[DFT (r2SCAN)] Nb (space group Im-3m, #229), under [110] uniaxial tensile stress (remark: the structure may change to another form before the highest stress; past the first instability in r2SCAN): strain energy at 30% tensile strain = 436.9 meV atom⁻¹, strain energy at 32.5% tensile strain = 505.5 meV atom⁻¹, strain energy at 35% tensile strain = 574.9 meV atom⁻¹, strain energy at 37.5% tensile strain = 644.2 meV atom⁻¹, strain energy at 40% tensile strain = 713.3 meV atom⁻¹, strain energy at 42.5% tensile strain = 782.0 meV atom⁻¹
[DFT (r2SCAN)] AlN (space group P6_3mc, #186), ordered alloy with C on 1 of 8 N sites, wurtzite structure, neutral Al8N7C cell of symmetry Cm, in tension along [0001], other stresses relaxed (remark: the cell distorts with no load, and only one orientation of that was followed): strain energy at 1% tensile strain = 0.8 meV atom⁻¹, strain energy at 2.5% tensile strain = 5.2 meV atom⁻¹, strain energy at 3.1% tensile strain = 8.1 meV atom⁻¹
[DFT (r2SCAN)] Ru (space group P6_3/mmc, #194), uniaxial strain ⊥ (11-20), zero transverse strain: strain energy at 1.2% tensile strain = 3.4 meV atom⁻¹, strain energy at 3% tensile strain = 20.5 meV atom⁻¹, strain energy at 6% tensile strain = 75.7 meV atom⁻¹, strain energy at 9% tensile strain = 155.8 meV atom⁻¹
[DFT (r2SCAN)] Si3N4 (space group P63/m), β-Si3N4-type structure, in tension along [10-11], other stresses relaxed: strain energy at 26.2% tensile strain = 630.1 meV atom⁻¹, strain energy at 27.5% tensile strain = 674.6 meV atom⁻¹